Computed values

an S vacancy with added F near the interface of amorphous SiO2 on monolayer MoS2, 1.5 Å into the monolayer MoS2 from interface 1; HSE06+D3(BJ) (remark: one site in one model; this method missed its lab check); 95Mo isotropic hyperfine interaction at the main spin-bearing atom, charge state 0 58.0 MHz